formula  space group  method  Slack-model lattice thermal conductivity κ<sub>L</sub> at 300 K [W/m·K]
CaP  P-62m  Slack's formula on r2SCAN's elastic constants  8.8
CrSc<sub>3</sub>O<sub>6</sub>  R-3  Slack's formula on r2SCAN's elastic constants  8.51
Mg2GeO4  Fd-3m  Slack's formula on r2SCAN's elastic constants  21.4